DFT results

| Compound | Space group | System | Theory | Remark | Result |
|---|---|---|---|---|---|
| (001) tetragonal magnesium hydride surface | - | film thickness 6.0 Å | HSE06@PBE | - | calculated energy gap 4.63 eV |
| SnSi4C5 | R3m | B substituting for C (site 5 of 5), 6.67% B | PBEsol | - | calculated maximum gap around the Fermi energy 0.730 eV; calculated HOMO-LUMO gap 0.000 eV |
| CuPt-ordered In2AsSb | R3m | (11-20) surface, 6.7 Å film | r²SCAN+D3(BJ) | doubtful: it includes the strain energy of another functional's geometry | surface energy 0.61 J m-2 |
| monoclinic LaYAg2W4O16 | C2, No. 5 | - | r2SCAN | doubtful | CBM effective mass 1.45 m_0 |
| (100) orthorhombic Ag2NiSn surface | Pmn2_1, No. 31 | film thickness 9.1 Å | PBEsol | - | calculated energy gap 0.00 eV |
| triclinic In10Al2AsPSb10 | P1, No. 1 | - | LDA | - | density 5.544 g cm⁻³; average nearest-neighbor distance ⟨dNN⟩ 2.676 Å; cell length a 8.931 Å; unit-cell edge length b 9.988 Å; lattice constant c 9.989 Å; average distance from P to its 4 nearest neighbors 2.585 Å |
| TiNb2MoN4 | P3m1 | neutral Mo-on-Nb antisite (site 2 of 2), 32-atom cell | r2SCAN | - | density of states within about 0.4 eV of the Fermi energy 0.379 states/eV per atom |
| MgCd3S2Se2 | Cm | - | HSE06@PBE | - | calculated minimum direct energy gap 1.900 eV |
| trigonal MgCdZnO3 | P3m1, No. 156 | Cu on the Mg site, -1% (0001) epitaxial strain, dopant fraction 1/4 | PBE+D3 | doubtful: it includes the strain energy of another functional's geometry | substitutional energy 5.07 eV |
| (110) CuAu-type NaBi surface | - | film thickness 12.2 Å | PET-OMAD-S (machine-learned potential) | - | surface energy 0.35 J m-2 |
| In2CO | R3m | neutral C vacancy, 28-atom cell | PBE | - | average outward relaxation of the first-neighbor shell around the defect 0.017 Å; largest atomic shift in the host crystal 0.217 Å |
| TiPdSi2 | Pmn21 | (100) surface, 3.9 Å film | PBE | - | density of states within about 0.2 eV of the Fermi energy 0.609 states/eV per atom |